Computed values

r2SCAN+rVV10 gives Ga4SnSb2Te [I-42m, no. 121] a lattice contribution to the thermal conductivity along a at 300 K (Boltzmann transport, r2SCAN functional) of 14.77 W m⁻¹ K⁻¹, a b-axis lattice thermal conductivity at 300 K from the Boltzmann transport equation with r2SCAN of 14.77 W m⁻¹ K⁻¹, a phonon thermal conductivity along the c axis at 300 K from r2SCAN Boltzmann transport calculations of 13.46 W m⁻¹ K⁻¹, a mean free path above which phonons carry half of the heat at 300 K (Boltzmann transport, r²SCAN) of 190.9 nm, an isotropic average of the lattice thermal conductivity tensor at 300 K without isotopic disorder (phonon Boltzmann equation, r2SCAN meta-GGA) of 14.59 W m⁻¹ K⁻¹ and a relative weight of four-phonon processes in the scattering of heat-conducting phonons at 300 K from r2SCAN with van der Waals interactions of 13.1 %.
r2SCAN+rVV10 predicts that V8O [P4_2/mnm, no. 136] (remark: without scattering by electrons; metallic, and in good metals electrons carry most of the heat; the lattice part leaves out scattering by electrons, so may be too high) has a lattice contribution to the thermal conductivity along a at 300 K (Boltzmann transport, r2SCAN functional) of 31.03 W m⁻¹ K⁻¹, a b-axis lattice thermal conductivity at 300 K from the Boltzmann transport equation with r2SCAN of 31.03 W m⁻¹ K⁻¹, a phonon thermal conductivity along the c axis at 300 K from r2SCAN Boltzmann transport calculations of 61.40 W m⁻¹ K⁻¹, an isotropic average of the lattice thermal conductivity tensor at 300 K without isotopic disorder (phonon Boltzmann equation, r2SCAN meta-GGA) of 41.18 W m⁻¹ K⁻¹ and a κ_L along the highest-κ direction at 300 K (r2SCAN, BTE) of 61.40 W m⁻¹ K⁻¹.
r2SCAN+rVV10 gives ZrGeTe4 [Cmc2_1, no. 36] a lattice contribution to the thermal conductivity along a at 300 K (Boltzmann transport, r2SCAN functional) of 7.41 W m⁻¹ K⁻¹, a b-axis lattice thermal conductivity at 300 K from the Boltzmann transport equation with r2SCAN of 1.01 W m⁻¹ K⁻¹, a phonon thermal conductivity along the c axis at 300 K from r2SCAN Boltzmann transport calculations of 2.69 W m⁻¹ K⁻¹, a mean free path above which phonons carry half of the heat at 300 K (Boltzmann transport, r²SCAN) of 50.5 nm, an isotropic average of the lattice thermal conductivity tensor at 300 K without isotopic disorder (phonon Boltzmann equation, r2SCAN meta-GGA) of 3.78 W m⁻¹ K⁻¹ and a r2SCAN BTE 4ph share of heat-carrying phonon scattering at T = 300 K of 5.0 %.
In the lab, V2O5 (Pmmn) shows a thermal conductivity of 4.4 W/(m K) (298 K). r2SCAN+rVV10 predicts that β-V2O5 [P21/m] has a lattice contribution to the thermal conductivity along a at 300 K (Boltzmann transport, r2SCAN functional) of 6.67 W m⁻¹ K⁻¹, a b-axis lattice thermal conductivity at 300 K from the Boltzmann transport equation with r2SCAN of 11.70 W m⁻¹ K⁻¹, a phonon thermal conductivity along the c axis at 300 K from r2SCAN Boltzmann transport calculations of 2.20 W m⁻¹ K⁻¹, a mean free path above which phonons carry half of the heat at 300 K (Boltzmann transport, r²SCAN) of 18.7 nm, an isotropic average of the lattice thermal conductivity tensor at 300 K without isotopic disorder (phonon Boltzmann equation, r2SCAN meta-GGA) of 6.86 W m⁻¹ K⁻¹ and a r2SCAN BTE 4ph share of heat-carrying phonon scattering at T = 300 K of 7.9 %.
r2SCAN gives Cu2MgSiTeS3 [Cm, no. 8] a lattice contribution to the thermal conductivity along a at 300 K (Boltzmann transport, r2SCAN functional) of 4.78 W m⁻¹ K⁻¹, a b-axis lattice thermal conductivity at 300 K from the Boltzmann transport equation with r2SCAN of 4.77 W m⁻¹ K⁻¹, a phonon thermal conductivity along the c axis at 300 K from r2SCAN Boltzmann transport calculations of 4.44 W m⁻¹ K⁻¹, a mean free path above which phonons carry half of the heat at 300 K (Boltzmann transport, r²SCAN) of 111.4 nm, an isotropic average of the lattice thermal conductivity tensor at 300 K without isotopic disorder (phonon Boltzmann equation, r2SCAN meta-GGA) of 4.58 W m⁻¹ K⁻¹ and a r2SCAN BTE 4ph share of heat-carrying phonon scattering at T = 300 K of 11.7 %.
r2SCAN gives sodium zinc orthosilicate [Pc, no. 7] a lattice contribution to the thermal conductivity along a at 300 K (Boltzmann transport, r2SCAN functional) of 5.11 W m⁻¹ K⁻¹, a b-axis lattice thermal conductivity at 300 K from the Boltzmann transport equation with r2SCAN of 4.21 W m⁻¹ K⁻¹, a phonon thermal conductivity along the c axis at 300 K from r2SCAN Boltzmann transport calculations of 5.76 W m⁻¹ K⁻¹, a mean free path above which phonons carry half of the heat at 300 K (Boltzmann transport, r²SCAN) of 56.6 nm, an isotropic average of the lattice thermal conductivity tensor at 300 K without isotopic disorder (phonon Boltzmann equation, r2SCAN meta-GGA) of 5.31 W m⁻¹ K⁻¹ and a r2SCAN BTE 4ph share of heat-carrying phonon scattering at T = 300 K of 11.0 %.
r2SCAN+rVV10 predicts that BeCdSn2P4 [I-4, no. 82] has a lattice contribution to the thermal conductivity along a at 300 K (Boltzmann transport, r2SCAN functional) of 19.30 W m⁻¹ K⁻¹, a b-axis lattice thermal conductivity at 300 K from the Boltzmann transport equation with r2SCAN of 19.30 W m⁻¹ K⁻¹, a phonon thermal conductivity along the c axis at 300 K from r2SCAN Boltzmann transport calculations of 17.52 W m⁻¹ K⁻¹, a mean free path above which phonons carry half of the heat at 300 K (Boltzmann transport, r²SCAN) of 423.7 nm, an isotropic average of the lattice thermal conductivity tensor at 300 K without isotopic disorder (phonon Boltzmann equation, r2SCAN meta-GGA) of 20.02 W m⁻¹ K⁻¹ and a r2SCAN BTE 4ph share of heat-carrying phonon scattering at T = 300 K of 8.1 %.
r2SCAN+rVV10 gives AgZnGaTe3 [Cm, no. 8] a lattice contribution to the thermal conductivity along a at 300 K (Boltzmann transport, r2SCAN functional) of 2.64 W m⁻¹ K⁻¹, a b-axis lattice thermal conductivity at 300 K from the Boltzmann transport equation with r2SCAN of 3.46 W m⁻¹ K⁻¹, a phonon thermal conductivity along the c axis at 300 K from r2SCAN Boltzmann transport calculations of 2.54 W m⁻¹ K⁻¹, a mean free path above which phonons carry half of the heat at 300 K (Boltzmann transport, r²SCAN) of 71.0 nm, an isotropic average of the lattice thermal conductivity tensor at 300 K without isotopic disorder (phonon Boltzmann equation, r2SCAN meta-GGA) of 2.94 W m⁻¹ K⁻¹ and a r2SCAN BTE 4ph share of heat-carrying phonon scattering at T = 300 K of 25.0 %.